We ran PET-OMAD-S+D3(BJ) (machine-learned potential) on Y2S2Se (space group Immm) and found that its ΔH_f is -2.13 eV atom⁻¹. When Pb2SeTe (space group P4/mmm) is calculated with GFN1-xTB (tight binding), the average volume per atom is 28.3 Å³ per atom. When AlAg4Sc5 (space group P4/mmm) is calculated with DFT-LDA (remark: doubtful: the average over energy may be far from the value at the Fermi level itself, and can even change the other way), the density of electronic states g(E) within roughly 0.2 eV on either side of the Fermi level is 0.786 states/eV per atom. We ran GGA-PBEsol on V2TaC2 (space group Immm) and found that its bulk modulus K is 244 GPa. We ran GGA-PBEsol on HfW2TaC4 (space group C2/m) and found that its average volume per atom is 10.8 Å³ per atom. We ran HSE on Ag2Ni2CoRh (space group Cm) (remark: doubtful: it includes the strain energy of another functional's geometry) and found that its ΔH_f is 0.08 eV atom⁻¹. We ran PET-MAD-S 1.6+D3(BJ) (machine-learned potential) on MgZn2HgSe4 (space group I-4) and found that its VRH shear modulus G is 21.34 GPa, its Young's modulus E in the Hill approximation is 56.74 GPa, its elastic constant C11 is 73.92 GPa, its elastic constant C12 is 47.02 GPa, its elastic constant C13 is 46.78 GPa and its elastic constant C33 is 69.63 GPa. When Sc4PdNi3 (space group R-3m) is calculated with r²SCAN, the density of electronic states g(E) within roughly 0.2 eV on either side of the Fermi level is 0.658 states/eV per atom. We ran DFT-LDA on NiFe2Hf3 (space group I4/mmm) (ordered, space group I4/mmm, 56% unlike pairs) (remark: doubtful: it includes the strain energy of another functional's geometry) and found that its ΔH_f is -0.42 eV atom⁻¹. We ran PET-OMAD-S (machine-learned potential) on Al4Ga2N3P3 (space group Cm) (under biaxial strain of +1% in the (100) plane) and found that its average volume per atom is 15.2 Å³ per atom. We ran GGA-PBEsol on Al4InP2As3 (space group I-4m2) and found that its elastic constant C13 is 56.92 GPa, its elastic constant C33 is 106.6 GPa, its elastic constant C44 is 49.09 GPa, its Poisson's ratio (Hill) is 0.280, its empirical-model Hv is 5.769 GPa and its longitudinal wave velocity of the polycrystalline aggregate is 5.805 km/s. We ran r²SCAN on Al2Cu3AgPt2 (space group R3m) and found that its average volume per atom is 13.7 Å³ per atom.